compound & symmetry & theory & result \\
\hline
Pt2NiSi3 & R3m & HISS & electronic DOS in a window of about ±0.2 eV centered on the Fermi energy 0.266 states/eV per atom \\
hexagonal B1 Fe6 Ge2 & P$\bar{6}$2m & r2SCAN & electronic DOS in a window of about ±0.2 eV centered on the Fermi energy 0.440 states/eV per atom; spin polarization near E$_{F}$ -69.22 %; G$_{Hill}$ 84.56 GPa; aggregate Young's modulus Y (VRH) 219.1 GPa; elastic stiffness c11 278.7 GPa; elastic stiffness c12 125.7 GPa \\